Computed values

| Formula | System | Method | Remark | Enthalpy at 298 K relative to the separated reactants [kJ/mol] |
|---|---|---|---|---|
| the reactant complex of the gas-phase ligand exchange Sn(N(CH3)2)4 + Al(CH3)3 → Sn(N(CH3)2)3(CH3) + Al(N(CH3)2)(CH3)2 | singlet | PW6B95-D3(BJ)//ωB97X-D3(BJ) | not checked against measurements | -112.9 |
| reactant-side complex (gas-phase protolysis, Si(CH₃)₄ + HI → SiI(CH₃)₃ + CH₄) | singlet state | r2SCAN-D4//ωB97X-D3(BJ) | not checked against measurements | -0.5 |
| product complex of the gas-phase silylation Ni(dmap)2 + Si2H6 → Ni(SiH3)(dmap) + SiH3OCH(CH2N(CH3)2)(CH3) | singlet; dmap: 1-dimethylamino-2-propoxide | PBE0-D3(BJ)//ωB97X-D3(BJ) (ωB97X-V for some structures) | not checked against measurements; spin-contaminated | -45.4 |
| reactant complex of the gas-phase ligand exchange Sc(acac)3 + AlH3 → ScH(acac)2 + AlH2(acac) | singlet; acac: acetylacetonate | PW6B95-D3(BJ)//ωB97X-D3(BJ) | not checked against measurements | -108.3 |
| reactant complex of the gas-phase protolysis Cu(P(CH3)3)(acac) + CH3OH → Cu(P(CH3)3)(CH3O) + Hacac | singlet; Hacac: acetylacetone (enol), acac: acetylacetonate | r2SCAN-D4//ωB97X-D3(BJ) | not checked against measurements | -43.8 |
| the reactant complex of the gas-phase abstraction Si(CH3)3(N(CH3)2) + Br → Si(CH2)(CH3)2(N(CH3)2) + HBr | doublet | PBE0-D3(BJ)//ωB97X-D3(BJ) | not checked against measurements | -79.5 |
| the reactant complex of the gas-phase protolysis Sc(Me-amd)Cp2 + HCl → ScCp2Cl + HMe-amd | singlet; HMe-amd: N,N'-dimethylacetamidine, Me-amd: N,N'-dimethylacetamidinate | ωB97M-V//ωB97X-D3(BJ) | not checked against measurements | -33.7 |
| the product complex of the gas-phase ligand exchange ReCl5 + SiH2Cl2 → ReHCl4 + SiHCl3 | triplet | r2SCAN-D4//ωB97X-D3(BJ) | not checked against measurements; strong spin-orbit coupling is left out | -30.2 |
| an intermediate of the gas-phase ligand exchange MnCp2 + AlCl3 → MnCpCl + AlCpCl2 | sextet, with both the old and the new bonds | r2SCAN-D4//ωB97X-D3(BJ) | not checked against measurements; a ground state's spin is unsure | -124.3 |
| intermediate of the gas-phase ligand exchange Mo(CH2CHCH2)Cp(CO)2 + Al(CH3)3 → Mo(CH3)Cp(CO)2 + Al(CH2CHCH2)(CH3)2 | on the singlet surface, new bonds made with the old ones still present | PBE0-D3(BJ)//ωB97X-D3(BJ) | not checked against measurements | 65.1 |
| the reactant complex of the gas-phase abstraction W((CH3)3CN)2(N(CH3)2)2 + OH → W(CH3C(CH2)(CH3)N)((CH3)3CN)(N(CH3)2)2 + H2O | doublet | r2SCAN-D4//ωB97X-D3(BJ) | not checked against measurements | -176.7 |
| intermediate of the gas-phase ligand exchange Rh(EtCp)(cod) + Al(CH3)3 → Rh(CH3)(cod) + Al(EtCp)(CH3)2 | singlet, with both the old and the new bonds; cod: 1,5-cyclooctadiene | PBE0-D3(BJ)//ωB97X-D3(BJ) | not checked against measurements | 17.0 |
| association complex formed by WH₂Br₃ and BH₃ in the gas phase before they exchange ligands to yield WH₃Br₂ and BH₂Br | doublet state | r2SCAN-D4//ωB97X-D3(BJ) | not checked against measurements; strong spin-orbit coupling is left out | -132.7 |
| reactant complex of the gas-phase abstraction Ru(CH2CHCHCH2)(PhEt) + O → Ru(cyclo[C(CH2CH2)CHCHCHCHCH])(CH2CHCHCH2) + OH | triplet; PhEt: ethylbenzene | PBE0-D3(BJ)//ωB97X-D3(BJ) | not checked against measurements | -212.1 |
| reactant complex of the gas-phase ligand exchange Ti(CH3)2Cp2 + AlCl3 → Ti(CH3)Cp2Cl + Al(CH3)Cl2 | singlet state | PW6B95-D3(BJ)//ωB97X-D3(BJ) | not checked against measurements | -96.6 |
| gas-phase adduct of ReCl₅ with Si₂H₆ preceding the silylation step that forms Re(SiH₃)Cl₄ and SiH₃Cl | in the S = 1 spin state | ωB97M-V//ωB97X-D3(BJ) (ωB97X-V for some structures) | not checked against measurements; strong spin-orbit coupling is left out | -9.1 |